Simulation summary

With r²SCAN, we obtain for tetragonal PdRhNi2 (#139) a mean interband ε2 from 800 to 2500 nm of 53.
With r²SCAN, we obtain for monoclinic Al8Rh2Si (#12) a mean interband ε2 from 800 to 2500 nm of 30.